## polar orthorhombic HfO$_{2}$ whose cation sites are 6.25% Y and 6.25% Sc, with 3.12% of the O sites vacant to compensate, unstressed, one Hf$_{28}$Y$_{2}$Sc$_{2}$O$_{62}$ special quasi-random structure, single-domain, long axis labelled 1, positive 3 along the polarization relative to the fluorite parent phase
DFT (r2SCAN) results
remark: not checked against measurements
elastic stiffness constant C$_{44}$: 82 GPa
elastic stiffness constant C$_{55}$: 74 GPa
elastic stiffness constant C$_{66}$: 109 GPa

## parallel bilayer of BN with its upper layer shifted 1/6 of the cell's long diagonal from Ab Ab stacking, at +4% biaxial strain, sites lettered from the bottom, anions in capitals, Ab Bc is at 1/3
r2SCAN+rVV10 results
remark: not checked against measurements
energy relative to Ab Bc stacking: 18.25 meV per unit cell
van der Waals gap (distance between facing atomic planes): 3.463 angstrom
electrostatic potential difference (vacuum above minus vacuum below): 31.9 mV

## clean C54 TiSi$_{2}$(001) surface, F atom (bonded to Mo, and to Ti of the surface; one of 3 alike) of intact adsorbed MoF6, adsorbate coverage of 0.64 per nm²
RPBE ΔSCF on r2SCAN+rVV10 geometries results
remark: its lab check passed, but had no case like this; the thin slab distorts; the surface is metastable, as it has a lower form; partly dissociated, with a bond stretched by over 18%; at best metastable, as a reacted form is lower; a bond of the surface opens
F 1s binding energy (referenced to the Fermi level, calibrated to one measured line): 684.15 eV

## w-AlN:Sc with Sc at 25% of cation sites, (0001) film, +3% biaxial strain, one Al$_{36}$Sc$_{12}$N$_{48}$ SQS, lowest-barrier unconstrained switching path found, 48 f.u.
DFT (LDA) results
remark: not checked against measurements
polarization switching barrier: 48.8 meV per formula unit

## cubic indium monophosphide (InP) in F-43m, tellurium on a phosphorus site at an antiphase domain boundary lying on (110), after a lateral shift from the ideal structure, charge state +1
HSE06 on r2SCAN geometries results
remark: not checked against measurements; the reference site may not be converged
ΔE$_{seg}$ (site adjacent to the fault plane, nearest position, negative = segregation favored): 0.345 eV
E$_{seg}$ at the most stable site near the fault, negative for binding: 0.028 eV

## removal of one neutral oxygen atom from NbO$_{2}$⁺ in vacuum to leave NbO⁺
ωB97M-V//ωB97X-D3(BJ) results
remark: not checked against measurements; unsure, as CCSD(T) disagrees
energy change on dissociation at 0 K: 5.60 eV

## reaction Ru(EtCp)2(g) + 28 H2O(g) → Ru(s) + 14 CO2(g) + 37 H2(g)
ωB97M(2) with measured sublimation enthalpies results
remark: the same calculation in ωB97M-V missed its lab check
change in enthalpy on reaction, ΔH, at 298 K: 12.25 eV

## a-In–Ga–Zn–O with cation ratio In:Ga:Zn = 1:1:4, H atom (neighbours Zn at 1.62 Å (which has 3 O), Zn at 1.71 Å (3 O); nearest O at 2.56 and 2.58 Å) at an O vacancy holding two H (charge 0; as two H on metals; the missing O was bonded to 1 In and 3 Zn; nearest metals Zn at 1.9 Å, Zn at 2.1 Å, Zn at 2.3 Å, In at 2.6 Å and Zn at 3.1 Å)
DFT (r2SCAN) results
remark: such values missed their lab check, which had only other elements; a learned potential made the glass
²H quadrupole coupling C_Q (eQV_zz/h): 0.056 MHz
quadrupolar asymmetry: 0.64

## aqueous reaction SiF$_{3}$-CH$_{3}$ + H2O (Si–C cleavage, low-k organosilicate cluster model), neat H₂O, associative path, 2 added explicit H₂O
ωB97M-V/SMD//B3LYP-D4 results
remark: this method missed its lab check
overall free-energy barrier ΔG‡ (25 °C, largest climb from the reactants or any earlier minimum): 157.6 kJ/mol
log10 of the per-bond transition state theory rate in s⁻¹ at 25 °C in pure H2O: -14.8

## amorphous InGaZnO4, O atom (neighbours Ga at 1.97 Å (which has 5 O), Zn at 2.11 Å (5 O), In at 2.16 Å (5 O), In at 2.33 Å (4 O); 3.54 Å from the defect) at an O vacancy (charge 0; the missing O was bonded to 2 In, 1 Ga and 1 Zn; nearest metals In at 1.9 Å, Zn at 2.0 Å, Ga at 2.0 Å, In at 2.1 Å and Zn at 3.3 Å)
HSE06 ΔSCF on r2SCAN geometries results
remark: not checked against measurements; a learned potential made the glass
ΔE$_{B}$(O 1s) with respect to the pristine-film O average: 0.30 eV

## gas-phase dissociation HfCp2(OH)2⁺ → HfCp(OH)2 + Cp⁺
ωB97M-V//ωB97X-D3(BJ) results
remark: not checked against measurements
energy change on dissociation at 0 K: 4.28 eV

## gaseous Sb(SH)3, name: tris(sulfanyl)antimony
ωB97X-D3(BJ) results
shortest distance from the central antimony atom to a ligand sulfur atom: 2.394 angstrom
max. central atom-ligand distance d(Sb-S): 2.401 angstrom
minimum S-Sb-S angle: 89 °
largest angle subtended at Sb by two S atoms: 101 °

## a-SiO$_{2}$ with OH coverage of 4.1 nm⁻², Cl atom (in Cl2Ta; bonded to Ta; accepting an H bond from O) of the adsorbed product of the step O-H* + (O)2TaCl3* → (O)3TaCl2* + HCl (earlier: TaCl5 binds at O-H and loses Cl as HCl, then the grafted group loses Cl as HCl to another O-H), adsorbate coverage of 0.69 per nm²
HSE06 ΔSCF on r2SCAN+rVV10 geometries results
remark: its lab check passed, but had no case like this; one small patch, and a learned potential made the glass; the surface is metastable, as it has a lower form; the product may have lower forms
Cl 2p3/2 binding energy (referenced to the vacuum level of the adsorbate-free surface, calibrated to one measured line): 205.02 eV

## a free-standing (100) film of 6 cation layers cut from polar orthorhombic (Pca21) HfO2, polar axis c, with 1 H2O taken up on each face per 25 Å² cell
r2SCAN+rVV10 results
remark: not checked against measurements
average bond length of 2-fold coordinated surface O: 1.99 angstrom
average Bader charge of 2-fold coordinated surface O: -1.25 e
average bond length of 3-fold coordinated surface O: 2.13 angstrom
average Bader charge of 3-fold coordinated surface O: -1.35 e
average bond length d$_{avg}$ between surface OH and its 2 coordinating cations: 2.14 angstrom
mean net Bader charge of OH bridging 2 cations at the surface: -0.67 e

## bare Si(001)-2×1 surface, reaction PH3(g) → PH2* + H* (dissociative adsorption) at the two atoms of one dimer (bare Si and bare Si), slab model with a 2.36 nm² lateral cell
transition-state theory on r2SCAN+rVV10 results
remark: this method missed its lab check on barriers
common logarithm of the barrier-crossing frequency per free site, in s⁻¹, from the gas at 1 Torr and 1000 °C: 4.6
common logarithm of the rate constant in s⁻¹ for the adsorbed reactant to cross the barrier at 400 °C: 7.8
common logarithm of the rate constant in s⁻¹ for the adsorbed reactant to cross the barrier at 600 °C: 8.9
common logarithm of the rate constant in s⁻¹ for the adsorbed reactant to cross the barrier at 800 °C: 9.6
common logarithm of the rate constant in s⁻¹ for the adsorbed reactant to cross the barrier at 1000 °C: 10.0

## a free-standing (001) film of 4 cation layers cut from α-PbO2-type (Pbcn) TiO2, indexed on a 4.5 × 5.5 × 4.9 Å cell, bare
one-shot HSE06 on r2SCAN+rVV10 orbitals and geometries results
remark: not checked against measurements; one-shot gaps come out too wide in this compound; the k-mesh can miss a band edge
χ (bulk CBM, two-surface average): 3.54 eV